Simulation summary

- Ni2YSi [Pnma, No. 62], isolated Rh solute atom: r2SCAN (remark: it replaces Ni; with a chemical potential of -0.34 eV for the replaced atom) heat of solution from its element -1.01 eV
- zinc blende boron monoarsenide, V_As–Si_As pair: HSE06 (remark: Si_As–v_As(0) can rearrange into a lower defect; Si_As–v_As(-1) can rearrange into a lower defect) transition level above valence band (0/-1) 1.17 eV, transition level below conduction band (0/-1) 0.66 eV